Calculated properties

Calculations on the aqueous conversion of [Mg(C6H5O7)(OH)(H2O)2]²⁻ (octahedral, singlet, ligand bound by 1 alcohol OH and 2 carboxyl O, protonated at coordinated alcohol O) to [Mg(C6H5O7)(OH)(H2O)3]²⁻ (octahedral, singlet, ligand bound by 1 alcohol OH and 1 carboxyl O, protonated at coordinated alcohol O) (balanced by liquid water; ligand, in any protonation state: citrate) with LC-ωPBE-D3(BJ)/SMD//B3LYP-D4 with no outer waters (remark: not checked against measurements) yield a standard Gibbs energy change (ΔG°, 25 °C) of 28.3 kJ/mol.
With ωB97M-V/SMD//B3LYP-D4 with 12 explicit outer waters and a learned potential's vibrations, we obtain for the aqueous conversion of [Au(C3H2O4)2]⁻ (square planar, singlet, ligand bound by 4 carboxyl O) to [Au(C3H2O4)(C3H3O4)(OH)]⁻ (square planar, singlet, ligand bound by 3 carboxyl O, protonated at carboxyl O) (balanced by liquid water; ligand, in any protonation state: malonate) (remark: not checked against measurements; unsure by about 10 kJ/mol) a standard Gibbs energy change (ΔG°, 25 °C) of 1.0 kJ/mol.
With PBE0-D3(BJ)/SMD//B3LYP-D4 with no outer waters, we obtain for the aqueous conversion of [Ni(NH2OH)(OH)(H2O)4]⁺ (octahedral, triplet, ligand bound by 1 amine N, protonated at O on N) to [Ni(NH2OH)(OH)(H2O)4]⁺ (octahedral, triplet, ligand bound by 1 O on N, protonated at amine N) (ligand, in any protonation state: hydroxylamine) (remark: not checked against measurements) a standard Gibbs energy change (ΔG°, 25 °C) of 22.0 kJ/mol.
Calculations on the aqueous conversion of [Cr(C2H8N2)2(H2O)2]³⁺ (octahedral, quartet, ligand bound by 4 amine N) to [Cr(C2H8N2)(C2H9N2)(OH)(H2O)2]³⁺ (octahedral, quartet, ligand bound by 3 amine N, protonated at amine N) (balanced by liquid water; ligand, in any protonation state: ethylenediamine) with ωB97M-V/SMD//B3LYP-D4 with no outer waters (remark: not checked against measurements) yield a standard Gibbs energy change (ΔG°, 25 °C) of 15.7 kJ/mol.